DFT results

r²SCAN+SOC predicts that the Ba6Au2Al(100) surface (#69) (film thickness 5.7 Å) has a work function φ of 2.3 eV.

PBEsol predicts that the RuO2(100) surface (#136) (film thickness 4.5 Å) has a work function φ of 5.4 eV. Experimentally, RuO2 (tetragonal, P42/mnm) has a work function of 5.2 eV.

PBEsol gives the YNb2Ru3(110) surface (#123) (film thickness 8.9 Å) a work function φ of 4.0 eV.

PBEsol predicts that a (110) film of OsAl (ca. 11 Å thick) has a work function φ of 5.0 eV.

HSE06 gives the (110) surface of RuRh4Al5 (P4/mmm) (8.4 Å film) a work function φ of 4.7 eV.

SG4 gives the CaMg2Cu4(100) surface (#139) (film thickness 16.4 Å) a work function φ of 4.0 eV.

SG4 gives the Ba2PtPd(010) surface (#11) (film thickness 4.6 Å) (remark: doubtful) a work function φ of 1.8 eV.

HSEsol predicts that the V9Ir(100) surface (#12) (film thickness 12.0 Å) has a work function φ of 3.8 eV.

PBEsol predicts that a neutral In-on-Se antisite (site 2 of 3) in a sheet of In8Te2Se3S3 (32-atom cell) (remark: doubtful) has a work function φ of 4.4 eV.

HSE06 gives the RhPt2(001) surface (#141) (film thickness 11.6 Å) a work function φ of 5.6 eV.

LDA predicts that the Sc2NiAl4Ge2(001) surface (#139) (film thickness 9.3 Å) has a work function φ of 3.2 eV.

r²SCAN gives the BaPtZn3(110) surface (#36) (film thickness 8.1 Å) a work function φ of 2.4 eV.